DFT (r2SCAN) gives the Co_Si defect in 4H-carborundum (P63mc) (4H phase, q = +1, Si lattice site with 4 Si–C distances of 1.89–1.90 Å) (remark: such values missed their lab check) an initial-state C 1s binding-energy shift from the perfect crystal (mean over 3 atoms 1.9 Å from the defect's centre, the lower in value of 2 sorts there) of 1.25 eV, an initial-state C 1s binding-energy shift from the perfect crystal (one atom 1.9 Å from the defect's centre, the higher in value of 2 sorts there) of 1.29 eV and an initial-state C 1s binding-energy shift from the perfect crystal (mean over 2 atoms 4.7 Å from the defect's centre) of 0.45 eV.